First-principles data

diamond cubic Si (Fd-3m), Al on Si's site next to interstitial O, charge 0, spin 1/2, about Cs symmetry, nucleus: Si with 4 Si at 2.36 to 2.37 Å, 3.66 Å from the atom with the most spin, mean of 2 alike by PBEsol on HSE06 geometries (remark: this charge is never the stable one; probably depends on the cell's size; sensitive to the k-mesh; the isotropic part lacks core polarization) -> isotropic ²⁹Si hyperfine coupling a -4.12 MHz, axial ²⁹Si hyperfine coupling b (A∥ = a + 2b) -2.62 MHz